Sc4C2F [R-3m, no. 166], (11-20) face, 6.6 Å thick film
functional: HSE
remark: doubtful: it includes the strain energy of another functional's geometry
specific surface energy: 1.72 J/m²

Sn2S2TeSe [Pmc21, no. 26]
functional: r²SCAN
remark: doubtful: it includes the strain energy of another functional's geometry
mixing enthalpy with respect to Pmc21 SnSSe and Pmc21 SnSTe: 10.99 meV atom⁻¹

RuLaSbO6 [P312, no. 149], (11-20) face, 5.3 Å thick film
functional: r²SCAN
CBM depth below vacuum: 5.44 eV

Au2Nb [P6/mmm, no. 191], W_{Nb} defect, 1/9 substitution
functional: PBEsol+DMFT
largest lasting magnetic moment of any d shell in the paramagnetic regime: 0.196 μB
instantaneous d-shell moment (maximum over sites): 1.779 μB

Cu5PtCo2 [Cmmm, no. 65], Zn_{Co} defect (next to 2 Co and 10 Cu), 1/8 substitution
functional: PBEsol+DMFT
largest lasting magnetic moment of any d shell in the paramagnetic regime: 1.619 μB
instantaneous d-shell moment (maximum over sites): 1.830 μB

AlInBP3 [P3m1, no. 156]
functional: rMS-RPBEl
electron band mass: 0.25 m0

Cs2MnSnTe4 [Fddd], (001) surface, 19.0 Å film
functional: r²SCAN
largest single-site spin moment (m_max): 4.203 μB

AuCu3Ir4Ba8 [R3m, no. 160]
functional: r²SCAN
calculated band gap: 0.00 eV